Q: What does r²SCAN+rVV10 give for a shorted FeCAP made of (001)-oriented Pca21 Hf0.5Zr0.5O2 and (111)-oriented, titanium-terminated TiN electrodes (8 cation planes thick, ordered alloy, rock-salt TiN strained to fit the film, abrupt single-domain model, polarization counted from cubic fluorite, polarized from bottom to top, with one added O atom between cation planes 7 and 8 from the bottom, one per 79 Å², neutral cell) (remark: not checked against measurements; the added atom left the layer that it was put in; the film became distorted at an interface)?
A: The distance from the added O to the nearest Zr (after relaxation) is 2.11 Å, the distance from the added O to the nearest O (after relaxation) is 2.35 Å and the distance from the added O to the nearest Hf (after relaxation) is 2.08 Å.